Calculated properties

tetragonal Pd8Mn in I4/mmm | SevenNet-0 (machine-learned potential) | VRH shear modulus G 38.51 GPa | E_Hill 105.8 GPa | stiffness matrix element C11 213.3 GPa | stiffness matrix element C12 78.60 GPa | stiffness matrix element C13 125.3 GPa | stiffness matrix element C33 166.6 GPa
hexagonal Sn3PdLa3Ge2 in P-62m | PET-MAD-S 1.6 (machine-learned potential) | VRH shear modulus G 14.91 GPa | E_Hill 41.30 GPa | stiffness matrix element C11 68.57 GPa | stiffness matrix element C12 58.58 GPa | stiffness matrix element C13 43.22 GPa | stiffness matrix element C33 117.5 GPa
monoclinic CuNaRbP in P21/m | DFT-PBEsol | VRH shear modulus G 10.88 GPa | E_Hill 27.40 GPa | Poisson's ratio (Voigt–Reuss–Hill average) 0.260 | longitudinal acoustic velocity (polycrystalline average) 3.168 km s⁻¹ | transverse wave speed c_T in a polycrystalline solid 1.804 km s⁻¹ | Debye temperature from elastic constants 203.6 K
monoclinic Mo3Ti4 in C2/m | PET-OMat-S (machine-learned potential) | VRH shear modulus G 38.66 GPa | E_Hill 107.0 GPa | Poisson's ratio (Voigt–Reuss–Hill average) 0.384 | longitudinal acoustic velocity (polycrystalline average) 5.412 km s⁻¹ | transverse wave speed c_T in a polycrystalline solid 2.346 km s⁻¹ | Debye temperature from elastic constants 311.9 K